DFT results

## Ni3PtSiGe in P-6m2
vdW-DF-C09 results
theoretical E_gap: 0.00 eV

## PbCdAs2 in I-42d
HSE06 results
theoretical E_gap: 0.00 eV